Calculated properties

Formula	Symmetry	Case	Theory	Remark	Result
In3Sn	Pm-3m, cubic	neutral V_In, 32-atom cell	DFT-HSE06	doubtful	D(E) averaged from about 0.4 eV below to about 0.4 eV above E_F 0.473 states/eV per atom
MnHfF6	Fm-3m	-	r2SCAN-L	-	largest on-site spin moment 4.635 Bohr magnetons
Ba2SmCu3O6	P4/mmm, tetragonal	-	SevenNet-l3i5 (machine-learned potential)	-	cell volume per atom 15.5 Å^3/atom
Ba2Sr2Ca3(100) surface	P-1, triclinic	7.7 Å film	DFT-HSE06	-	D(E) averaged from about 0.2 eV below to about 0.2 eV above E_F 1.201 states/eV per atom
In2AlPSb2	I-4m2, tetragonal	Ge_Al, 1 in 5	PET-OMat-S (machine-learned potential)	-	substitution energy E_sub 0.73 eV
Ti4AlGeC2	P-6m2, hexagonal	Si_Ge, 1 in 4	DFT (LDA)	-	D(E) averaged from about 0.4 eV below to about 0.4 eV above E_F 0.403 states/eV per atom
V2MoS6	C2/m	-	DFT-r2SCAN	-	D(E) averaged from about 0.2 eV below to about 0.2 eV above E_F 0.365 states/eV per atom
Sc2NiAl8	P4/mmm, tetragonal	neutral Ni_i, 44-atom cell	DFT-HSE06	-	D(E) averaged from about 0.4 eV below to about 0.4 eV above E_F 0.276 states/eV per atom
CoCl3	C2/m	sheet, 1 layer	HSE06+BSE	-	exciton binding energy (lowest direct state) 1.886 eV; E_X (lowest bright state) 2.451 eV
Mg14ZnGa	P-6m2, hexagonal	neutral Zn_Mg (next to 1 Ga, 10 Mg and 1 Zn), 48-atom cell, from the pure elements	DFT-r2SCAN	-	formation energy 0.10 eV
Pt3TiTeSe7	Cm, monoclinic	-	HSEsol	-	D(E) averaged from about 0.4 eV below to about 0.4 eV above E_F 0.081 states/eV per atom
L12-ordered CoPt3	-	Na_Pt, 1 in 24	DFT-PBEsol	-	substitution energy E_sub 1.14 eV